{"compound": "ZrTi2O", "space_group": "Cmmm, orthorhombic", "method": "DFT-r2SCAN", "ρph(300 K) along the best-conducting direction (r2SCAN) [μΩ cm]": 20.73}
{"compound": "CaGaGe", "space_group": "P63/mmc, hexagonal", "method": "DFT-r2SCAN", "ρph(300 K) along the best-conducting direction (r2SCAN) [μΩ cm]": 72.95}